Na₃In₂GaO₆ (sodium indium gallium oxide) [#12] by r2SCAN → ρ 5.385 g/cm3, average nearest-neighbor distance ⟨dNN⟩ 2.176 Å, length of lattice vector a 5.406 Å, unit-cell parameter b 9.364 Å, lattice parameter c 5.657 Å, cell angle beta (conventional cell) 90.01 °
intermetallic HfTiCu [#107] by PBEsol+SOC → average DOS within approximately ±0.2 eV of the Fermi level 0.606 states/eV per atom, avg. Fermi velocity vF 3.200 10⁵ m/s
intermetallic Sc₂Cu₂Zn [#71] by MS-PBEl → theoretical band gap 0.0 eV
Ba₂TcH₇ (barium technetium hydride) [#8], +2.25% shear deformation between [001] and [010] by vdW-DF3-opt2 → theoretical band gap 1.4 eV
VC₂ (vanadium carbide) [#191], keeping the VB₂ lattice by GW (G0W0@PBEsol) → theoretical band gap 0.0 eV
MgCs₂SiTe₄ [#121] by r2SCAN → electron effective mass m* 0.52 m_e
MgNb₂Si₂ (magnesium niobium silicide) [#127] by HSE06 → average DOS within approximately ±0.2 eV of the Fermi level 0.452 states/eV per atom
Pb₂SnMgSe₄ (lead tin magnesium selenide) [#6] by PBEsol (remark: without LO-TO splitting) → maximum zone-center phonon frequency (no LO-TO splitting) 286 1/cm